Computed values

Task: estimate the CCSD(T)//PBE0-D3(BJ) result for the gas-phase reaction Fe(CO)4(NCMe) → Fe(CO)3(NCMe) + CO (NCMe: acetonitrile) (remark: a ground state's spin is unsure; a large T1 diagnostic).
Answer: bond dissociation enthalpy at 298 K 135.7 kJ/mol

Task: estimate the ωB97M-V//PBE0-D3(BJ) result for the gas-phase reaction SMe → S + Me (remark: not checked against measurements).
Answer: bond dissociation enthalpy at 298 K 313.1 kJ/mol, Gibbs energy of reaction at 298 K and 1 bar 278 kJ/mol, Gibbs energy of reaction at 500 K and 1 bar 253 kJ/mol and Gibbs energy of reaction at 700 K and 1 bar 228 kJ/mol

Q: What does PBE0-D3(BJ) give for the gas-phase reaction SiMe3(NiPr2) → SiMe3 + NiPr2 (remark: not checked against measurements)?
A: The bond dissociation enthalpy at 298 K is 361.1 kJ/mol and the reaction entropy at 298 K and 1 bar is 200 J/(mol K).

Q: What does CCSD(T)//PBE0-D3(BJ) give for the gas-phase reaction Ru(EtCp)Me(CO)2 → Ru(EtCp)Me(CO) + CO?
A: The bond dissociation enthalpy at 298 K is 203.5 kJ/mol.

Q: What does PBE0-D3(BJ) give for the gas-phase reaction Sc(vinyl)Cl2 → ScCl2 + vinyl (remark: not checked against measurements)?
A: The bond dissociation enthalpy at 298 K is 329.2 kJ/mol and the reaction entropy at 298 K and 1 bar is 162 J/(mol K).

Task: estimate the ωB97M-V//PBE0-D3(BJ) result for the gas-phase reaction HfCpCl3 → HfCpCl2 + Cl (remark: not checked against measurements).
Answer: bond dissociation enthalpy at 298 K 489.5 kJ/mol, Gibbs energy of reaction at 298 K and 1 bar 443 kJ/mol, Gibbs energy of reaction at 500 K and 1 bar 411 kJ/mol and Gibbs energy of reaction at 700 K and 1 bar 380 kJ/mol

Q: What does ωB97M(2)//PBE0-D3(BJ) give for the gas-phase reaction GeMe2F2 → GeMeF2 + Me?
A: The bond dissociation enthalpy at 298 K is 350.6 kJ/mol.

Q: What does PBE0-D3(BJ) give for the gas-phase reaction Al(OMe)3 → Al(OMe)2 + OMe (remark: not checked against measurements)?
A: The bond dissociation enthalpy at 298 K is 444.9 kJ/mol and the reaction entropy at 298 K and 1 bar is 179 J/(mol K).